Formula	Space group	Case	Theory	Remark	Engineering tensile strain at the peak stress [%]
hexagonal TaN	P-6m2, No. 187	WC structure, under uniaxial tensile stress along [2-1-13]	DFT (r2SCAN)	not checked against measurements; in r2SCAN an instability sets in before the peak	17.5